Computed values

orthorhombic CsNd₂Ag₃Te₅ (space group Cmcm) by HSE06 (remark: 4f levels left out) -> calculated bandgap energy 1.54 eV
tetragonal BaMg₂AgGa (space group I4mm) by r2SCAN -> first-neighbor distance r(Ag–Ga) 2.68 Å, first-neighbor distance r(Mg–Ga) 2.79 Å, first-neighbor distance r(Ba–Ga) 3.62 Å
tetragonal Hf₅NbSi₄ (space group P4/m) by r2SCAN -> Hf 5d projected DOS at the Fermi level (states/eV per Hf atom) 0.71, Nb 4d projected DOS at the Fermi level (states/eV per Nb atom) 0.81, Si 3p projected DOS at the Fermi level (states/eV per Si atom) 0.095
monoclinic C₁₄H₁₇BrN₂ (space group P2₁) by r2SCAN+rVV10 shifted to the HSE06 gap -> photon energy at which the direct absorption coefficient reaches 1 μm⁻¹ 4.96 eV, calculated blueshift of the absorption onset from the bandgap 0.21 eV, photon energy at which the direct absorption coefficient reaches 10 μm⁻¹ 5.20 eV, direct contribution to the absorption coefficient at 589 nm 0.00 per μm, ideal PCE at 0.5 μm absorber thickness (direct transitions only) 0.0 %
triclinic C₁₂H₁₁Cl₂N₃Zn (space group P1̄) by r2SCAN+rVV10 -> mean Bader effective charge QB of Zn 1.19 e, mean Bader effective charge QB of C 0.21 e, mean Bader effective charge QB of N -1.34 e, mean Bader effective charge QB of H 0.15 e, mean Bader effective charge QB of Cl -0.68 e
hexagonal Zr₄AuGaN₂ (space group P6̄m2) by r2SCAN -> density of states at the Fermi level 0.40 per eV per atom
triclinic NbSbF₁₀ (space group P1̄) by r2SCAN+rVV10 -> CBM effective mass 32.00 m₀
orthorhombic RaNiO₂ (space group Cmcm) by r2SCAN+U shifted to the HSE06 gap -> refractive index n along [100] at λ = 589 nm 2.18, b-axis refractive index at 589 nm 2.11, nc(589 nm) 2.38